Computed values

## Mn4PdAl5 [P4/mmm]
PET-OMat-S (machine-learned potential) results
GH: 77.59 GPa
polycrystalline Young's modulus (Hill): 197.5 GPa
elastic stiffness c11: 292.5 GPa
elastic stiffness c12: 54.24 GPa
elastic stiffness c13: 112.2 GPa
elastic stiffness c33: 174.3 GPa

## Sn₄C₂AsSe [P6̄m2]
MACE-MPA-0 (machine-learned potential) results
remark: without LO-TO splitting
highest Γ-point phonon frequency: 204 cm-1

## Mo₂Ag₂NiAl₃ [P4mm]
HSE results
remark: doubtful: the run may have ended in a false, metastable or unconverged electronic or spin state
compression modulus: 112 GPa

## SrCu [R3̄m], +0.75% isotropic strain within the (0001) plane
PET-OMat-S (machine-learned potential) results
E_strained − E_unstrained: 0.676 meV per atom
mean in-plane stress σ∥ (positive = tensile): 0.465 GPa

## MgZn₅Te₆ [P3m1]
r²SCAN results
lattice parameter along the a axis: 4.348 Å
length of lattice vector c: 21.57 Å
calculated density: 5.251 g/cc
⟨dNN⟩: 2.660 Å

## HfSi₃S₈ [C2/m]
r²SCAN results
E_f: -0.67 eV atom⁻¹

## Sr2PtCoSi2 [P-4m2], -1.6% biaxial strain in the (001) plane
HSE results
near-Fermi-level density of states (DOS, window half-width ≈ 0.2 eV): 0.239 states/eV per atom

## SrCaAs₄O₈ [Cm]
r²SCAN+D3(BJ) results
remark: doubtful
electron band mass: 1.43 m_0

## Au6BBi2 [Fm-3m]
r²SCAN results
calculated density: 15.57 g/cc
⟨dNN⟩: 2.459 Å
lattice parameter along the a axis: 8.824 Å
mean distance between the Au site and its first-shell neighbors: 2.270 Å

## BaCa₂Al [Cmcm]
GGA-PBEsol results
near-Fermi-level density of states (DOS, window half-width ≈ 0.2 eV): 1.103 states/eV per atom
GH: 9.90 GPa
polycrystalline Young's modulus (Hill): 25.62 GPa
VRH Poisson's ratio: 0.293
longitudinal sound velocity vl (polycrystalline): 3.563 km s⁻¹
isotropic aggregate VS: 1.926 km s⁻¹

## La2Ni4CuSi3 [P-4m2]
r²SCAN results
lattice parameter along the a axis: 4.116 Å
length of lattice vector c: 9.489 Å
calculated density: 6.821 g/cc
⟨dNN⟩: 2.520 Å
distance from copper to the closest atom in its first coordination shell: 2.394 Å
d_max from Cu to its first coordination shell: 2.394 Å

## KSbF₆ [R3̄], in the KUF₆ lattice
HSE results
softest optical mode frequency at q = 0 (negative if unstable): 13.63 cm-1

## Mg₄IrAuIn₂ [P6̄m2]
MACE-MPA-0 (machine-learned potential) results
elastic stiffness c44: 26.07 GPa
VRH Poisson's ratio: 0.351
longitudinal sound velocity vl (polycrystalline): 3.754 km s⁻¹
isotropic aggregate VS: 1.797 km s⁻¹
elastic Debye temperature θD: 219.9 K

## C₁₄H₂₀CuF₁₂N₂O₂ [P2/c]
r²SCAN+D4 results
E_f: -0.76 eV atom⁻¹

## La₄RhAg₃ [Pmm2], -0.75% isotropic strain within the (100) plane
PET-OMat-S (machine-learned potential) results
E_strained − E_unstrained: 0.490 meV per atom
mean in-plane stress σ∥ (positive = tensile): -0.393 GPa

## FeCoSi [Pnma], at 7.5 GPa
HSE results
theoretical E_gap: 0.00 eV

## Ti₇C₂N₅ [C2/m], external pressure of 12 GPa
GGA-PBEsol results
near-Fermi-level density of states (DOS, window half-width ≈ 0.4 eV): 0.347 states/eV per atom

## PdTa₂O₆ [Cmmm]
LDA results
near-Fermi-level density of states (DOS, window half-width ≈ 0.4 eV): 0.401 states/eV per atom

## Nb₂Ge₃ [C2/m]
r²SCAN results
near-Fermi-level density of states (DOS, window half-width ≈ 0.2 eV): 0.299 states/eV per atom

## C3H12GaN [R3m], at 2 GPa
r²SCAN+D3(BJ) results
remark: without LO-TO splitting
highest Γ-point phonon frequency: 3144 cm-1

## La3LuBiSb3 [Amm2]
PET-OMat-S (machine-learned potential) results
remark: without LO-TO splitting
highest Γ-point phonon frequency: 140 cm-1

## Ba3In2O6 [I4/mmm]
AM05 results
remark: doubtful: it includes the strain energy of another functional's geometry
E_f: -2.10 eV atom⁻¹

## TiSHCl [R3m]
LDA results
directionally averaged hole effective mass (harmonic mean): 1.239 m_0

## Hf₂VSSe₅ [P3m1]
r²SCAN+D3(BJ) results
near-Fermi-level density of states (DOS, window half-width ≈ 0.2 eV): 0.255 states/eV per atom
near-EF spin polarization: 69.32 %
largest local magnetic moment (spin contribution): 1.471 Bohr magnetons